DFT results

hafnium sulfide (Hf₅S₈) (R3̄m), N_S center (3-fold site), site fraction 1/16
functional: PBEsol
density of states within about 0.4 eV of the Fermi energy: 0.284 states/eV per atom

iron bismuth oxide (FeBiO₄) (Cmmm), Bi_Fe (q = 0) center, 24-atom host supercell
functional: r2SCAN
density of states within about 0.4 eV of the Fermi energy: 0.136 states/eV per atom
spin polarisation of the electronic states near the Fermi level: -44.60 %
total spin magnetic moment of the cell: 14.02 μB
max. atomic spin moment m_s: 4.012 μB

VSiC2 (P3m1), neutral C vacancy (site 1 of 6), 48-atom cell
functional: r2SCAN
density of states within about 0.4 eV of the Fermi energy: 0.367 states/eV per atom

intermetallic WCo₈ (I4/mmm), Zn_Co center (next to 10 Co and 2 W), site fraction 1/24
functional: PBEsol
density of states within about 0.4 eV of the Fermi energy: 1.204 states/eV per atom
spin polarisation of the electronic states near the Fermi level: -41.78 %
total spin magnetic moment of the cell: 24.76 μB
max. atomic spin moment m_s: 1.335 μB

Mg2HgHf3Ti3Ag3 (Cmm2)
functional: r2SCAN
density of states within about 0.4 eV of the Fermi energy: 0.579 states/eV per atom
Voigt–Reuss–Hill shear modulus: 46.97 GPa
E_Hill: 121.0 GPa
highest Gamma-point phonon wavenumber of the calculated cell: 261.3 1/cm
enthalpy of mixing ΔH_mix from the P4mm end members MgHfTiAg and HgHfTiAg: -20.57 meV/atom
Poisson's ratio (Hill): 0.288

intermetallic NiCu₁₅ (P6̄m2)
functional: BEEF-vdW
density of states within about 0.4 eV of the Fermi energy: 0.350 states/eV per atom

tantalum niobium nickel silicide (TaNbNi₂Si₂) (Pmn2₁)
functional: HISS
density of states within about 0.4 eV of the Fermi energy: 0.359 states/eV per atom
enthalpy of mixing ΔH_mix from the Pnma end members NbNiSi and TaNiSi: -1.670 meV/atom

magnesium cobalt phosphide (MgCo₂P₂) (I4/mmm), Fe_Co center, site fraction 1/10
functional: r2SCAN
density of states within about 0.4 eV of the Fermi energy: 0.503 states/eV per atom

Y₈As₃PS₃ (R3̄m), Hᵢ (q = 0) center, 30-atom host supercell
functional: BLYP
density of states within about 0.4 eV of the Fermi energy: 0.381 states/eV per atom

Sc3Co2Pd (P4/mmm)
functional: HSE06
density of states within about 0.4 eV of the Fermi energy: 0.328 states/eV per atom
spin polarisation of the electronic states near the Fermi level: 39.80 %
max. atomic spin moment m_s: 1.515 μB

intermetallic Au₃Ag₂ (I4/mmm), Agᵢ (q = 0) center, 25-atom host supercell
functional: PBEsol
density of states within about 0.4 eV of the Fermi energy: 0.246 states/eV per atom

Ir7Rh (Fm-3m)
functional: TM
density of states within about 0.4 eV of the Fermi energy: 1.002 states/eV per atom

uranium iron phosphide (UFe₂P₂) (P4/nmm), Mn_Fe center (4-fold site), dopant: Mn, 25%
functional: AM05
remark: doubtful: the average over energy may be far from the value at the Fermi level itself, and can even change the other way
density of states within about 0.4 eV of the Fermi energy: 1.082 states/eV per atom

In7Te (Fm-3m)
functional: optPBE-vdW
density of states within about 0.4 eV of the Fermi energy: 0.449 states/eV per atom

CaPtP (P-6m2), Ag substituting for Pt, 25% Ag
functional: vdW-DF3-opt2
density of states within about 0.4 eV of the Fermi energy: 0.361 states/eV per atom

intermetallic Pt₆CuIn (P4/mmm), V_Pt (q = 0) center (next to 4 Cu and 8 Pt), 32-atom host supercell
functional: PBEsol
remark: doubtful: the average over energy may be far from the value at the Fermi level itself, and can even change the other way
density of states within about 0.4 eV of the Fermi energy: 0.834 states/eV per atom

iron indium sulfide (FeIn₂S₄) (I4̄2m), V_Fe (q = 0) center, 35-atom host supercell
functional: PBEsol
density of states within about 0.4 eV of the Fermi energy: 0.277 states/eV per atom
spin polarisation of the electronic states near the Fermi level: -65.13 %
total spin magnetic moment of the cell: 18 μB
max. atomic spin moment m_s: 3.301 μB

TaWSe₂Te₂ (P3m1), V_Ta (q = 0) center (next to 3 Se and 3 Te), 36-atom host supercell
functional: rVV10
density of states within about 0.4 eV of the Fermi energy: 0.396 states/eV per atom

intermetallic ZrIn₂Ga (I4/mmm), Zr_In (q = 0) center, 36-atom host supercell
functional: HSEsol
density of states within about 0.4 eV of the Fermi energy: 0.292 states/eV per atom

Sc3Hf5P8 (R-3m), Cl substituting for P (next to 4 Hf and 2 Sc), 12.5% Cl
functional: TPSS
density of states within about 0.4 eV of the Fermi energy: 0.323 states/eV per atom

B2 YIn
functional: LDA
density of states within about 0.4 eV of the Fermi energy: 0.617 states/eV per atom

cobalt nickel germanide (CoNi₃Ge₄) (Pm), V_Ni (q = 0) center (site 1 of 3), 32-atom host supercell
functional: LDA
density of states within about 0.4 eV of the Fermi energy: 0.394 states/eV per atom

intermetallic Mn₃Pd₄In (I4/mmm)
functional: SOGGA
density of states within about 0.4 eV of the Fermi energy: 0.405 states/eV per atom
max. atomic spin moment m_s: 3.812 μB

barium cobalt germanide (BaCo₂Ge₂) (I4/mmm)
functional: SCAN+rVV10
density of states within about 0.4 eV of the Fermi energy: 0.443 states/eV per atom